Simulation summary

When the point defect Ca_Zr in ferroelectric orthorhombic ZrO2 (under the most favourable growth conditions for the dopant, Δμ_Ca = -5.67 eV and Δμ_Zr = -8.99 eV relative to the elemental phases) is calculated with r2SCAN with HSE06 band edges (remark: not checked against measurements), the formation energy with Fermi level at valence band top (charge 0) is 3.38 eV, the formation energy with Fermi level at valence band top (charge -2) is 5.38 eV and the formation energy with Fermi level in mid gap is -0.12 eV. We ran r2SCAN+rVV10 with HSE06 band edges on the point defect P_Cd in hexagonal CdS (μ_P − μ_P(elemental) = 0 eV, μ_Cd − μ_Cd(elemental) = 0 eV) (remark: an unsure finite-size correction; not checked against measurements) and found that its formation energy with Fermi level at valence band top (charge +3) is 0.22 eV. We ran r2SCAN+rVV10 with HSE06 band edges on interstitial Cl in monoclinic As2Se3 [P21/c] (in the growth that favours it most, with chemical potentials relative to the elements of -1.2 eV for Cl) (remark: a lower state may be missing; not converged with the cell's size; not checked against measurements) and found that its formation energy with Fermi level at valence band top (charge +1) is 0.94 eV, its formation energy with Fermi level at valence band top (charge 0) is 1.81 eV, its formation energy with Fermi level at valence band top (charge -1) is 2.48 eV and its formation energy with Fermi level in mid gap is 1.48 eV. We ran r2SCAN with HSE06 band edges on the point defect Te_Ge in Ge (under the most favourable growth conditions for the dopant, Δμ_Te = -0.13 eV and Δμ_Ge = 0 eV relative to the elemental phases) (remark: an unsure finite-size correction; not checked against measurements) and found that its formation energy with Fermi level at valence band top (charge +2) is 1.21 eV, its formation energy with Fermi level at valence band top (charge +1) is 1.64 eV, its formation energy with Fermi level at valence band top (charge 0) is 2.40 eV, its formation energy with Fermi level at valence band top (charge -2) is 4.60 eV and its formation energy with Fermi level in mid gap is 1.96 eV. We ran HSE on Au on Hf's site in HfO2 [Pca21] (with the pure elements as reservoirs) (remark: a hybrid suits this metal reservoir poorly; not checked against measurements) and found that its formation energy with Fermi level at valence band top (charge -3) is 21.27 eV. When the point defect Au_i in cubic Y2O3 (chemical potentials referenced to the elemental phases) is calculated with HSE (remark: a lower state may be missing; an unsure finite-size correction; not checked against measurements), the formation energy with Fermi level at valence band top (charge +5) is -0.78 eV. We ran r2SCAN with HSE06 band edges on the point defect Zn_i in ordered In0.125Al0.875N [Cm] (ordered alloy phase, element-referenced zinc chemical potential: -0.03 eV) (remark: a lower state may be missing; not checked against measurements) and found that its formation energy with Fermi level at valence band top (charge +2) is -0.42 eV, its formation energy with Fermi level at valence band top (charge 0) is 7.03 eV and its formation energy with Fermi level in mid gap is 4.11 eV. We ran r2SCAN+rVV10 with HSE06 band edges on interstitial Na in 3R-MoS2 [R3m] (in the growth that favours it most, with chemical potentials relative to the elements of -1.31 eV for Na) (remark: a lower state may be missing; not checked against measurements) and found that its formation energy with Fermi level at valence band top (charge +1) is 0.10 eV and its formation energy with Fermi level in mid gap is 0.81 eV. We ran r2SCAN with HSE06 band edges + a polaron self-interaction correction on the point defect Sc_C in 4H-SiC [P63mc] (at the 2b Wyckoff position, CN = 4 (Si), d_avg = 1.88 Å, growth conditions most favourable for incorporation, Δμ(Sc) = -1.22 eV, Δμ(C) = -0.06 eV, zero = pure element) (remark: not converged with the cell's size; not checked against measurements) and found that its formation energy with Fermi level at valence band top (charge 0) is 9.64 eV. When Ni on W's site in 2H-WS2 [P63/mmc] (in the growth that favours it most, with chemical potentials relative to the elements of -0.71 eV for Ni and -2.04 eV for W) is calculated with r2SCAN+rVV10 with HSE06 band edges (remark: a lower state may be missing; not checked against measurements), the formation energy with Fermi level at valence band top (charge -1) is 3.81 eV, the formation energy with Fermi level at valence band top (charge -2) is 5.16 eV and the formation energy with Fermi level in mid gap is 3.02 eV. When the point defect F_i in 2H-MoTe2 (dopant-favourable growth limit, μ_F − μ_F(elemental) = -3.18 eV) is calculated with r2SCAN+rVV10 with HSE06 band edges (remark: a lower state may be missing; not checked against measurements), the formation energy with Fermi level at valence band top (charge +1) is 1.49 eV, the formation energy with Fermi level at valence band top (charge -1) is 1.91 eV and the formation energy with Fermi level in mid gap is 1.31 eV. We ran r2SCAN with HSE06 band edges on Zn on B's site in zinc-blende BP [F-43m] (in the growth that favours it most, with chemical potentials relative to the elements of -0.2 eV for Zn and -0.57 eV for B) (remark: not checked against measurements) and found that its formation energy with Fermi level at valence band top (charge -1) is 3.42 eV and its formation energy with Fermi level in mid gap is 2.44 eV.